Calculated properties

amorphous-phase InGaZnO4, Zn atom (bonded to 5 O; 2.97 Å from the defect) at interstitial H (charge -1; as H on metal; nearest metals Zn at 1.6 Å, Ga at 1.7 Å, Zn at 3.0 Å, Zn at 3.2 Å and Ga at 3.3 Å)
functional: r2SCAN
remark: such values missed their lab check; a learned potential made the glass; usually not the lowest form at this charge; the sign means little, as η is near 1
⁶⁷Zn quadrupolar coupling constant C_Q: -12.2 MHz
electric field gradient asymmetry parameter: 0.99